First-principles data

With r²SCAN+U shifted to the HSE06 gap, we obtain for UK2Br2Cl4 in No. 12 a nb(589 nm) of 1.70, a refractive index at 589 nm for light polarized along c of 1.70 and a refractive index n at 589 nm for polarisation normal to (100) of 1.73.
Calculations on SnGeSe3 in No. 162 with r²SCAN+rVV10 yield a ħω_p of 2.41 eV, an RMS Fermi velocity of 3.50 ×10⁵ m/s, a product of electrical resistivity ρ and carrier mean free path λ of 35.4 ×10⁻¹⁶ Ω m², an ωp,min of 2.37 eV, a maximum Drude plasma frequency of 2.47 eV and a figure of merit ρλ along the optimal transport axis of 31.0 ×10⁻¹⁶ Ω m².
Calculations on PmNd4Ce3N8 in No. 166 with r2SCAN yield a volume per atom of 17 Å³ per atom.
With r²SCAN+rVV10, we obtain for RbLi2BiCl6 in R-3 a hole effective mass mh* in the (001) plane of 2.9 mₑ and a hole mass parallel to the c-axis of 30 mₑ.
With r2SCAN, we obtain for Ga3Pt4La2Ca in No. 115 a bandgap calculated with spin–orbit coupling (SOC) of 0.00 eV.
Calculations on LiAsSe2 in P1 with r²SCAN + SOC yield an energy separation of the spin-split valence bands of 56 meV, a linear-in-k valence-band spin-splitting parameter of 0.44 eV Å and a spin-splitting energy ΔE (CB) of 44 meV.
With r²SCAN+rVV10, we obtain for RbK3S2 in Pmc21 an energy offset between the first and second valence bands of 0.01 eV.
With r²SCAN+rVV10, we obtain for K2HgSnS4 in C2 a volume per atom of 27 Å³ per atom.
Calculations on Bi2InCa in No. 123 with r²SCAN+rVV10 yield a Fermi-level density of states g(EF) in the presence of SOC of 0.38 per eV per atom.
Calculations on RbK3S2O8 in No. 164 with r2SCAN yield an electron DOS mass mde of 0.65 mₑ, a conduction-band effective DOS at 300 K of 1.3e+19 cm^-3, a spacing of the two lowest CBs of 2.12 eV, a mh* of 11 mₑ, a valence-band density-of-states effective mass of 13 mₑ and a VB effective density of states at 300 K of 1.2e+21 cm^-3.
Calculations on VSbS3 in No. 62 with r²SCAN+rVV10 yield a C11 of 60.6 GPa, a C12 of 33.0 GPa, a C13 of 23.4 GPa, a C22 of 134 GPa, a C23 of 23.7 GPa and a C33 of 53.3 GPa.
With r²SCAN+rVV10, we obtain for Nb3SBrCl6 in No. 156 a mean net atomic charge of Nb from Bader analysis of 1.66 e, a mean net atomic charge of S from Bader analysis of -0.84 e, a mean net atomic charge of Br from Bader analysis of -0.57 e and a mean net atomic charge of Cl from Bader analysis of -0.60 e.
Calculations on Al2Zn9Sr3 in No. 71 with r2SCAN yield a volume per atom of 20 Å³ per atom.
With r2SCAN, we obtain for PdIrZr3 in No. 63 a ΔEf of -0.7 eV per atom.
With r2SCAN, we obtain for Ta3LaO9 in No. 11 a C11 of 256 GPa, a C12 of 57.8 GPa, a C13 of 115 GPa, a C22 of 367 GPa, a C23 of 34.5 GPa and a C33 of 220 GPa.
With r²SCAN + SOC, we obtain for ZnInCl3 in P1 an energy separation of the spin-split valence bands of 1 meV and a spin-splitting energy ΔE (CB) of 64 meV.